Calculated properties

According to r2SCAN+rVV10, the etch step (*N)2SiF2 + HF(g) → (*N)SiF3 + *NH (HF breaking the Si-N back bond, with a neighbouring group of the surface as the proton's relay; once the site has reacted with 1 HF) on amorphous Si3N4 with NH2 and NH surface densities of 4.3 and 4.3 nm⁻² (attack on the 1.73 Å bond of the Si with pre-reaction bonds to F (1.59, 1.60 Å) and N (1.72, 1.73 Å), in a cell of 1.16 nm²) (remark: this method missed its lab check on barriers; its edge-sharing tetrahedra may be unusually reactive; one patch of a glass that a learned potential made; one site of one small amorphous model; the surface is metastable, as it has a lower form) has an intrinsic activation barrier (referenced to the adsorbed reactants) of 1.11 eV, a transition-state energy relative to the separated reactants of 0.28 eV and an Ea,rev of 1.64 eV.
At the ωB97M-V//r2SCAN+rVV10 with a CCSD(T) cluster correction level, the reaction O-AlEt2* + OH → O-AlEt(OH)* + Et (ligand's substitution by a radical; following O-H* + AlEt3 → O-AlEt2* + C2H6; the grafted Al is bonded to one O and one OH of the surface) on α-cristobalite SiO2(101) surface with a single-silanol density of 4.9 nm⁻² (A = 1.63 nm² per surface cell) (remark: not checked against measurements; the surface has already gained unpaired spins) shows a transition-state energy relative to the adsorbed state of 0.00 eV.
At the rev-vdW-DF2//r2SCAN+rVV10 level, the etch step (*Ge)Ge(OH)3 + HF(g) → *GeH + GeF(OH)3(g) (HF breaking the last Ge-Ge back bond; once the site has reacted with 2 H2O) on (111) surface of germanium with every outermost atom terminated by a single hydrogen atom (simulation cell of 1.25 nm²) (remark: r2SCAN+rVV10 missed its lab check on barriers) shows an intrinsic activation barrier (referenced to the adsorbed reactants) of 1.83 eV and a transition-state energy relative to the separated reactants of 1.31 eV.
According to r2SCAN+rVV10, the reaction Al(CH3)2* → AlCH3* + CH3* (decomposition of an adsorbed fragment; the group's CH3 moves to a surface In atom that is bonded to its site, and its Al atom bonds to a surface P atom that is two bonds from its site) at two bonded surface atoms (In-CH3 and P-Al(CH3)2) on otherwise clean InP(110) surface (A = 1.47 nm² per surface cell) (remark: this method missed its lab check on barriers; the surface rearranged as it relaxed) has an activation barrier relative to the start of the reaction pathway of 0.75 eV and an Ea,rev of 0.33 eV.